First-principles data

[DD-PBE0 on HSE06 geometries] beta-Ga2O3 (C2/m, #12), C incorporated on the O sublattice neighboring Ca incorporated on the Ga sublattice, charge 0, spin 1/2, on the O site with 3 Ga at a mean 1.91 Å and the Ga site with 6 O at a mean 2.00 Å, about C1 symmetry, nucleus: Ca with 5 O at 2.16 to 2.34 Å and 1 C at 2.58 Å, part of the defect, 2.58 Å from the atom with the most spin: eQV_zz/h for ⁴³Ca = -5.42 MHz, N↑ − N↓ in the atom's Voronoi cell = 0.039 electrons